Computed values

single Mo adatom on the Ru(0001) surface whose outermost layer is one-quarter Au by r2SCAN+rVV10 (remark: not checked against measurements; the slab's magnetism may be an artefact; the added element's arrangement is assumed) => E_d (hopping, easiest direction) 1.796 eV, E_a for exchange with a surface atom 2.154 eV
rhenium adatom on tungsten (110) by RPBE (remark: the same calculation in r2SCAN+rVV10 missed its lab check on barriers) => E_d (hopping, easiest direction) 0.995 eV
a single Cu adatom on one layer of pseudomorphic Nb on Ta(110) by r2SCAN+rVV10 (remark: not checked against measurements; the added element's arrangement is assumed) => E_d (hopping, easiest direction) 0.269 eV
tungsten adatom on copper (111) by PBEsol (remark: the same calculation in r2SCAN+rVV10 missed its lab check on barriers) => E_d (hopping, easiest direction) 0.026 eV
hydrogen adatom on molybdenum (110) by r2SCAN+rVV10 (remark: this method missed its lab check on barriers) => E_d (hopping, easiest direction) 0.102 eV, adatom migration barrier for hopping in the second most favorable direction 0.190 eV
isolated Ru adatom on one Cu layer pseudomorphic with Co(0001) by r2SCAN+rVV10 (remark: not checked against measurements; the added element's arrangement is assumed) => E_d (hopping, easiest direction) 0.024 eV